First-principles data

Crystal; Case; Method; Remark; Result
amorphous InGaZnO4 of low density (4.75 g/cm³); "O atom (bonded to 2 In and 1 Zn; 3.90 Å from the defect) at an O vacancy (charge 0; the missing O was bonded to 2 In and 1 Ga; nearest metals In at 1.7 Å, Ga at 1.7 Å, In at 1.8 Å, Zn at 3.4 Å and In at 3.8 Å)"; HSE06 on r2SCAN geometries; "such values missed their lab check; a learned potential made the glass; the sign means little, as η is near 1"; quadrupole coupling C_Q of ¹⁷O -3.56 MHz
gaseous trimethylaluminium (AlMe3); Al atom (bonded to 3 C), isolated molecule; HSE06 ΔSCF on r2SCAN+rVV10 geometries; its lab check passed, but lacked some of these elements; core-level Al 2p3/2 binding-energy shift (relative to Al bonded to 3 Cl in gaseous AlCl3) -3.34 eV
thermal ALD of TaSi2 on Si-terminated TaSi2(10-12) from Ta(CH3)3Cl2, then SiH4, then H2; doses: 10 Pa for 2 s then 100 Pa for 10 s then 100 Pa for 10 s, with 5 s purges; a mean-field microkinetic model on r2SCAN+rVV10//rev-vdW-DF2 (worse than guessing on published processes); "this model missed its lab check; the model has no sink for the precursor's carbon, so any that stays limits growth; saturation is unsure, as dense layers rebuild the surface; no growth of TaSi2; that may be false, as this functional puts deposition too far uphill; not yet steady"; "net Si growth per cycle (100 °C) 0.016 atoms/nm²; net Ta growth per cycle (100 °C) 0.0081 atoms/nm²"
OH-terminated amorphous HfO2 (6.7 OH nm⁻²); "reaction O-[C4H12NSi]* + Hf(OtBu)4 → O-Hf(OtBu)3* + [C4H12NSi]OtBu (Hf(OtBu)4 = tetrakis(tert-butoxo)hafnium) at a full inhibitor layer of bis(dimethylamino)dimethylsilane (bound by SiMe2(NMe2)2 + H* → SiC4H12N* + C2H7N; 1.7 per nm²), 1.19 nm² cell"; rev-vdW-DF2//r2SCAN+rVV10; "not checked against measurements; one patch of a glass that a learned potential made; the separated products may be too high"; reaction energy (from the separated reactants to the separated products) -0.30 eV
reaction Ru(C2H5)Cp(CO)* → Ru(C2H5)(CO)* + (Cp)* on Ru(0001); -; RPBE//rev-vdW-DF2; DFT didn't follow the whole path; activation barrier from the adsorbed reactant 0.68 eV
gas-phase dissociative electron attachment e⁻ + TiCp(NH2) → Ti(NH2) + Cp⁻; -; B2GP-PLYP-D3(BJ)//ωB97X-D3(BJ); not checked against measurements; thermochemical threshold energy at 0 K 2.68 eV
a-HfO2/a-InGaZn4O7 interface with a nearby oxygen vacancy; 6.6 Å into the amorphous InGaZn4O7 from interface 2, total charge 0, reaction: the O vacancy + H2 → 2 H on its cations; HISS; "one path at one site in one model; not checked against measurements"; "energy of the initial state relative to the neutral site alone and H2 in the gas 0.93 eV; energy of the transition state relative to the neutral site alone and H2 in the gas 1.81 eV; energy of the final state relative to the neutral site alone and H2 in the gas 0.15 eV"
Σ53 (950)[001] symmetric tilt grain boundary in bcc Ta; -; RPBE; "the same calculation in r2SCAN missed its lab check; may depend on the cell's size"; grain boundary energy 1.410 J/m²